* the reaction CH2NC* → CHNC* + H* on Rh(111): harmonic transition-state theory on rev-vdW-DF2 (remark: this method missed its lab check on barriers) log10 k$_{f}$(200 °C) in s⁻¹ 6.0, log10 k$_{f}$(300 °C) in s⁻¹ 7.1, log10 k$_{f}$(400 °C) in s⁻¹ 7.8, common logarithm of the rate constant of the back reaction in s⁻¹ per site, at 300 °C and unit coverages 8.2
* scission of surface-bound CHC into surface-bound CH and a carbon adatom on Ni(111): harmonic transition-state theory on r2SCAN+rVV10//rev-vdW-DF2 (remark: the same calculation in rev-vdW-DF2 missed its lab check on barriers) log10 k$_{f}$(200 °C) in s⁻¹ -2.8, log10 k$_{f}$(300 °C) in s⁻¹ -0.1, log10 k$_{f}$(400 °C) in s⁻¹ 1.8, common logarithm of the rate constant of the back reaction in s⁻¹ per site, at 300 °C and unit coverages 5.8